Simulation summary

formula & symmetry & theory & volume [Å^3/atom] \\
\hline
orthorhombic O$_{4}$RuV & Cmmm & PBEsol & 9.9 \\